Simulation summary

Mn1 S1 in Cmc21 | PBEsol+DMFT | largest lasting moment of a d shell in the paramagnet: 4.712 μB | largest instantaneous moment of a d shell: 4.743 μB
Al1 Ni1 in Pmmn | PBEsol+DMFT | largest lasting moment of a d shell in the paramagnet: 0.058 μB | largest instantaneous moment of a d shell: 0.958 μB | mass enhancement of the quasiparticles: 1.224
Hf2CrMn3 in R-3m, -1.5% uniaxial strain along [1-100] | PBEsol+DMFT | largest lasting moment of a d shell in the paramagnet: 1.110 μB | largest instantaneous moment of a d shell: 2.374 μB | mass enhancement of the quasiparticles: 2.123
Fe1 Mn1 Zn4 in P4/mmm, +1.6% uniaxial strain along [100], other dimensions held | PBEsol+DMFT | largest lasting moment of a d shell in the paramagnet: 3.211 μB | largest instantaneous moment of a d shell: 3.411 μB
C1 Co3 Mg1 in Pm-3m, on the lattice of Co3ZnC | PBEsol+DMFT | largest lasting moment of a d shell in the paramagnet: 0.316 μB | largest instantaneous moment of a d shell: 1.407 μB | mass enhancement of the quasiparticles: 1.841
ordered W0.5Mo0.5Pt in I4/mmm | PBEsol+DMFT | largest lasting moment of a d shell in the paramagnet: 0.114 μB | largest instantaneous moment of a d shell: 1.744 μB | mass enhancement of the quasiparticles: 1.051
RuAu5 in Cmmm | PBEsol+DMFT | largest lasting moment of a d shell in the paramagnet: 1.025 μB | largest instantaneous moment of a d shell: 1.788 μB | mass enhancement of the quasiparticles: 1.780
As1 La1 Pd2 Sb1 in Cmcm, on the lattice of LaMn2SbAs | PBEsol+DMFT | largest lasting moment of a d shell in the paramagnet: 0.011 μB | largest instantaneous moment of a d shell: 0.707 μB | mass enhancement of the quasiparticles: 1.014